DFT results

| compound | symmetry | case | functional | remark | result |
|---|---|---|---|---|---|
| initially clean asymmetric-dimer Si(100)-p(2×2) with HBr added to a coverage of 5.1 × 10¹⁴ cm⁻² | - | recoil ejection of Br from the surface, outermost Br atom with 1 Br-Si bond to the surface, recoil along the outward surface normal, 1.18 nm² cell, 0 K | HSE06 on r2SCAN geometries | the same calculation in r2SCAN missed its lab check on differences between elements' cohesive energies | neutral Br removal energy at frozen geometry 3.62 eV |
| Cu at the Σ7 symmetric tilt GB with (321) boundary plane and [-111] rotation axis in fcc Rh | - | on the Rh site under the strongest compression, 1 solute/0.81 nm² | DFT-r2SCAN | this method missed its lab check | E_seg relative to a substitutional site in bulk Rh (negative if bound) -0.06 eV |
| amorphous In-Ga-Zn oxide (In:Ga:Zn = 2:1:2) | - | O atom (bonded to 1 In, 1 Ga and 1 Zn; 3.11 Å from the defect) at an O vacancy (charge 0; the missing O was bonded to 2 In and 2 Zn; nearest metals Zn at 1.8 Å, In at 1.9 Å, Zn at 2.2 Å, In at 2.5 Å and In at 2.9 Å) | HSE06 on r2SCAN geometries | such values missed their lab check; a learned potential made the glass; it may ionize in a larger cell | C_Q (e²qQ/h) of ¹⁷O -4.50 MHz |
| atomic O adsorbed on Ru(0001) precovered with 1.9 (EtCp) per nm² | - | 1.59 nm² cell | r2SCAN+rVV10//rev-vdW-DF2 | the same calculation in rev-vdW-DF2 missed its lab check on clean surfaces | formation energy with H2O(g) and H2(g) as reference states -0.61 eV |
| monoclinic HfO2 | - | Al–H complex (Al_Hf–H_i), charge -1, spin 1/2, about C1 symmetry, nucleus: Hf with 7 O at 2.05 to 2.24 Å, 3.43 Å from the atom with the most spin | r2SCAN on HSE06 geometries | hardly checked against measurements for such a metal; this charge is never the stable one; the orbital term is left out, and may be large; the isotropic part lacks core polarization | ¹⁷⁷Hf isotropic hyperfine parameter a_iso 15.3 MHz; b(¹⁷⁷Hf) in A∥ = a + 2b -0.99 MHz |
| amorphous In-Ga-O with In:Ga = 3:1 | - | O atom (bonded to 3 In; 3.61 Å from the defect) at an O vacancy holding one H (charge +1; as H on metal; the missing O was bonded to 3 In and 1 Ga; nearest metals In at 2.1 Å, In at 2.4 Å, In at 2.5 Å, Ga at 3.2 Å and Ga at 3.4 Å) | DFT-r2SCAN | such values missed their lab check; a learned potential made the glass; includes a lasting rearrangement of the glass | C_Q (e²qQ/h) of ¹⁷O 4.15 MHz; electric field gradient asymmetry parameter 0.84 |
| amorphous In-Ga-Zn oxide (In:Ga:Zn = 3:1:1) | - | O atom (bonded to 4 In; 3.93 Å from the defect) at an O vacancy (charge +2; the missing O was bonded to 1 In and 2 Ga; nearest metals Ga at 2.0 Å, In at 2.1 Å, Ga at 2.3 Å, Zn at 2.7 Å and In at 3.4 Å) | LAK on r2SCAN geometries | such values missed their lab check; a learned potential made the glass | C_Q (e²qQ/h) of ¹⁷O -1.80 MHz |
| monoclinic InGaZnO4 | No. 10 | diffusion of interstitial Br, with its cations ordered, path: the lowest for long-range travel along one line, charge +1 | DFT-PBEsol | a rival form or path lies close; not checked against measurements | migration volume (positive if pressure raises the barrier) -2.7 Å³; ∂Em/∂ε_biax in the (001) plane, tensile strain positive 185 meV/%; strain sensitivity of the diffusion (migration) barrier, ∂Em/∂ε, uniaxial stress along [100], tension positive 162 meV/% |
| gaseous Pd(hfac) | - | name: (hexafluoroacetylacetonato)palladium | r2SCAN-D4//ωB97X-D3(BJ) | not checked against measurements | vertical ionization potential 8.75 eV; adiabatic IP 8.40 eV; electron affinity at the fixed neutral geometry 1.51 eV; EA (adiabatic) 1.70 eV; anion vertical electron detachment energy (VEDE) 2.60 eV |
| elementary step cyclo[C(CHCH3)CHCHCHCHCH]* → cyclo[C(CHCH2)CHCHCHCHCH]* + H* on the Mo(321) surface | - | - | rev-vdW-DF2 | - | breaking C-H bond distance at the TS 1.48 angstrom; TS imaginary mode frequency with a frozen slab (absolute value) 993 cm⁻¹; net Bader charge on the adsorbate in the activated complex -1.32 e; E_ZPE(TS) − E_ZPE(IS) -0.13 eV |
| aqueous conversion of [VO2(C3H2O4)(H2O)]⁻ (distorted trigonal bipyramidal, singlet, ligand bound by 2 carboxyl O) to [VO2(C3H2O4)(H2O)2]⁻ (octahedral, singlet, ligand bound by 2 carboxyl O) | - | balanced by liquid water; ligand, in any protonation state: malonate | LC-ωPBE-D3(BJ)/SMD//B3LYP-D4 with no outer waters | not checked against measurements | standard free energy change ΔG° at 25 °C 21.9 kJ mol⁻¹ |
| a-Al2O3 slab with 7.2 surface OH per nm² | - | 1,2-ethanedithiol adsorbed, supercell area of 1.11 nm² | transition-state theory on HSE06-D3(BJ)//r2SCAN+rVV10 | not checked against measurements; one patch of a glass that a learned potential made; the slab has a lower form | Arrhenius desorption activation energy of the intact molecule at 250 °C 1.01 eV; lg(k_des/s⁻¹), molecular desorption, T = 150 °C 6.0; lg(k_des/s⁻¹), molecular desorption, T = 250 °C 8.3; lg(k_des/s⁻¹), molecular desorption, T = 350 °C 9.9; lg(k_des/s⁻¹), molecular desorption, T = 450 °C 11.0 |
| gaseous Fe(CO)(NO) | - | name: carbonyl(nitrosyl)iron | binary-encounter-Bethe (BEB) theory on Hartree-Fock orbitals with an ωB97M-V threshold | not checked against measurements; its ionization threshold is unsure; Hartree-Fock's electronic state may differ from DFT's; spin-contaminated | peak total electron-impact ionisation cross-section 8.36 Å²; electron energy at the ionization cross section maximum 99 eV |
| tetragonal (P42/nmc) Hf0.5Zr0.5O2 with Zn on 3.12% of the cation sites and compensating vacancies on 1.56% of the O sites | - | clamped to the polar phase's (111) plane at -2% biaxial strain, in its own lowest orientation, one quasi-random Zr16Hf15ZnO63 cell | r2SCAN+rVV10 | this method missed its lab check; the tetragonal cell is distorted, and is tetragonal only on average | mean static dielectric constant at fixed strain 34.3; static permittivity normal to the film at fixed strain, with its fourfold axis at about 55° to the film's normal 38.3; smallest principal static relative permittivity, strain-clamped 18.0; second-largest principal static permittivity at constant strain 37.1; largest principal static dielectric constant at fixed strain 47.9 |
| insertion BCl3(g) + SiCl2(g) → BCl2SiCl3(g) | - | - | PW6B95-D3(BJ)//ωB97X-D3(BJ) | the same calculation in ωB97M-V missed its lab check on activation energies | enthalpy of activation at 298 K (singlet pathway, from separated reactants) -0.1 kJ mol⁻¹ |
| hydrolytic cleavage of the silicon–oxygen bond of the SiO2 model compound SiF3-OSi(OH)3 facilitated by aqueous H3PO4 | - | 3 extra explicit H2O, [etchant] = 1 M, associative pathway | ωB97M-V/C-PCM//B3LYP-D4 | this method missed its lab check | Gibbs free energy of association of the separated reactants into the reactant complex at 25 °C 15.9 kJ mol⁻¹; ΔG(INT1, adduct) at 25 °C relative to separated reactants 16.8 kJ mol⁻¹; G(TS2) − ΣG(isolated reactants) for the Si–O bond-forming step at 25 °C 36.0 kJ mol⁻¹; Gibbs free energy of the second intermediate (adduct) relative to the separated reactants at 25 °C 21.5 kJ mol⁻¹; G(INT3, adduct) − G(separated reactants) at 25 °C 40.4 kJ mol⁻¹; Gibbs free energy of the fourth transition state (Si-O bond cleavage) relative to the separated reactants at 25 °C 48.9 kJ mol⁻¹ |
| amorphous In-Ga-Zn-O (In:Ga:Zn = 1:3:6) | - | Zn atom (bonded to 3 O; to 4 O without the defect; 2.37 Å from the defect) at an O vacancy holding one H (charge +1; as H on metal; the missing O was bonded to 1 In, 1 Ga and 2 Zn; nearest metals Ga at 1.9 Å, Zn at 2.0 Å, Zn at 2.4 Å, In at 2.8 Å and Zn at 3.6 Å) | DFT-r2SCAN | such values missed their lab check; a learned potential made the glass | ⁶⁷Zn quadrupolar coupling constant C_Q 53.2 MHz; electric field gradient asymmetry parameter 0.25 |
| relaxed Si0.5Ge0.5(001) capped with SiO2 | - | O atom (bonded to 2 Si at 1.62 to 1.63 Å with an angle of 137°; 5.7 Å into the amorphous SiO2 from the interface) in a stack | r2SCAN ΔSCF on HSE06 geometries | atoms' shifts narrowly missed their lab check; one small model of the interface; the alloy is an ordered stand-in | ΔEB(O 1s) referenced to the average line position inside the a-SiO2 layer -0.01 eV |
| amorphous SiO2 film on amorphous InGaZnO4 | - | O atom (bonded to 1 Si at 1.67 Å and 2 In at 2.09 to 2.19 Å; 2.9 Å from the defect's centre; 1.2 Å into the amorphous InGaZnO4 from the interface) at an O vacancy with added F (charge +1; 1.3 Å into the amorphous InGaZnO4 from the interface) in a stack | r2SCAN ΔSCF on HSE06 geometries | atoms' shifts narrowly missed their lab check; one small model of the interface; includes a wider rearrangement of the stack | O 1s core-level shift with respect to the mean binding energy in the interior of a-InGaZnO4 without the defect 0.75 eV |
| Al3Sc | Pm-3m | free-standing 0.71 nm thick (111) film, 3 atomic layers, with 3.5 O atoms/nm² adsorbed in an ordered layer on the top face, 300 K, current along [10-1] | DFT-r2SCAN | not checked against measurements | conductance per unit width in the ballistic limit (Fermi energy shifted by -0.2 eV) 3.86 G₀/nm; conductance per unit width in the ballistic limit (Fermi energy shifted by -0.1 eV) 3.79 G₀/nm; conductance per unit width in the ballistic limit (Fermi energy shifted by +0.1 eV) 3.08 G₀/nm; conductance per unit width in the ballistic limit (Fermi energy shifted by +0.2 eV) 3.05 G₀/nm |
| SiClI3(ads) on Mo3Si(110) with Si termination | - | - | detailed balance with unit sticking on optB88-vdW//rev-vdW-DF2 | the same calculation in rev-vdW-DF2 missed its lab check on binding energies; some starts fell apart, so it may be short-lived | log₁₀ of the desorption rate coefficient in s⁻¹ at 200 °C -7.8; log₁₀ of the desorption rate coefficient in s⁻¹ at 300 °C -3.5; log₁₀ of the desorption rate coefficient in s⁻¹ at 400 °C -0.5 |
| amorphous Ga2O3 | - | Ga atom (bonded to 4 O; 3.69 Å from the defect) (the lower in coupling of 2 such) at an O vacancy holding two H (charge +2; as one H on metal and a hydroxyl; the missing O was bonded to 4 Ga; nearest metals Ga at 1.8 Å, Ga at 2.1 Å, Ga at 2.2 Å, Ga at 2.4 Å and Ga at 3.3 Å) | HSE06 on r2SCAN geometries | such values missed their lab check; a learned potential made the glass | gallium-71 quadrupolar coupling C_Q -19.7 MHz |
| Si(001)-(2×1):H with one As atom at the nearest non-bonded equivalent top-layer site to the reaction site | - | reaction H* + H* → H2(g) (recombinative desorption) at the two atoms of one dimer (Si-H and Si-H), no hydrogen adsorbed on arsenic, 2.36 nm^2 supercell | r2SCAN+rVV10 | this method missed its lab check on barriers | activation barrier 2.68 eV; reverse reaction barrier relative to the adsorbed product state 0.51 eV |
| one K atom on free-standing monolayer 1T-PtSe2 with one Pt vacancy | - | - | HSE06+rVV10 on r2SCAN+rVV10 geometries | the same calculation in r2SCAN+rVV10 missed its lab check; the highest hop lies on one face, not in the crossing | ETS (through-sheet penetration, free atom = 0) -1.47 eV; energy at the through-sheet saddle point with respect to an adatom on the defect-free sheet 0.47 eV |